Task: estimate the r2SCAN+D3(BJ)-ATM result for tungsten substituting for titanium (WTi) in LaTiAlGe<sub>2</sub> in I-4m2 (1-in-5 replacement) (remark: doubtful: it includes the strain energy of another functional's geometry).
Answer: substitution energy 1.96 eV

Task: estimate the DFT (PBEsol) result for thallium substituting for indium (TlIn) (site 1 of 2) in MgRh<sub>4</sub>In<sub>3</sub> in I4/mmm (8.33% Tl doping).
Answer: density of states within about 0.4 eV of the Fermi level 0.274 states/eV per atom

Q: What does PET-OMat-S (machine-learned potential) give for a neutral vacant iridium site (VIr) in SrMg<sub>2</sub>Ir<sub>4</sub>Si<sub>4</sub> in I-42m (relative to the pure elements, supercell of 33 atoms)?
A: The defect formation energy is 2.52 eV.

Q: What does HISS give for a sheet of Fe<sub>2</sub>Ga<sub>2</sub>S<sub>5</sub> in P6<sub>3</sub>/mmc (1-layer slab) (remark: not the ground state)?
A: The net moment is 0.89 μB/atom.

Task: estimate the hybrid DFT (HSE06) result for a (101) slab of FeIr<sub>3</sub>Ga<sub>2</sub> in P4/mmm (8.5-Å-thick slab).
Answer: density of states within about 0.2 eV of the Fermi level 0.234 states/eV per atom, spin polarisation near the Fermi level -1.52 % and largest spin moment on one atom 3.671 μB

Task: estimate the hybrid DFT (HSE06) result for Cd substituting for Ga (next to 6 Mg and 3 Sc) in MgScGa in P31m (1 in 9).
Answer: substitution energy 0.75 eV

Q: What does HSE06+D3 give for Bi<sub>2</sub>S<sub>2</sub>Te in R-3m?
A: The volume is 29.1 Å³/atom.

Task: estimate the r2SCAN+rVV10 result for Y<sub>4</sub>RhNi in C2/c.
Answer: density of states within about 0.4 eV of the Fermi level 0.975 states/eV per atom

Q: What does hybrid DFT (HSE06) give for a neutral Pd vacancy (next to 4 Fe and 8 Pd) in WFePd6 in P4/mmm (32-atom cell, from the pure elements) (remark: doubtful: it includes the strain energy of another functional's geometry)?
A: The defect formation energy is 0.07 eV.

Task: estimate the DFT (PBEsol) result for Y<sub>3</sub>LuSc<sub>4</sub>In<sub>4</sub>O<sub>2</sub> in Amm2 (remark: doubtful: it relaxed to a cell whose proportions differ from the given one's by over 8%).
Answer: density of states within about 0.4 eV of the Fermi level 0.569 states/eV per atom and energy of mixing from Y2Sc2In2O and Lu2Sc2In2O in the I4/mmm structure 1.027 meV/atom

Task: estimate the DFT (r2SCAN) result for Rb substituting for Cs (3-fold site) in Cs4In2S5 in P-1 (1 in 16).
Answer: substitution energy 0.11 eV

Q: What does rev-vdW-DF2 give for Ag substituting for Pd in Mg5PdZn2 in Fmmm (1 in 4) (remark: doubtful: it includes the strain energy of another functional's geometry)?
A: The substitution energy is 0.92 eV.

Q: What does hybrid DFT (HSE06) give for Mg<sub>4</sub>Pt<sub>2</sub>PdAu in R-3m?
A: The density of states within about 0.4 eV of the Fermi level is 0.271 states/eV per atom.

Q: What does DFT (PBEsol) give for rhenium substituting for tantalum (Re<sub>Ta</sub>) in trirutile Ta<sub>2</sub>VO<sub>6</sub> (1-in-8 replacement) (remark: not the ground state; doubtful: the run may have ended in a false, metastable or unconverged electronic or spin state)?
A: The substitution energy is 4.00 eV.

Q: What does DFT (r2SCAN) give for Mn substituting for Mo in MoFe4Pt in F-43m (1 in 4) (remark: doubtful)?
A: The density of states within about 0.4 eV of the Fermi level is 0.712 states/eV per atom, the spin polarisation near the Fermi level is -30.62 %, the net spin moment of the cell is 41.35 μB and the largest spin moment on one atom is 4.021 μB.

Task: estimate the HSE06+D3 result for a sheet of Na<sub>2</sub>PdCl<sub>6</sub> in R-3 (3-layer slab).
Answer: theoretical smallest direct gap 3.036 eV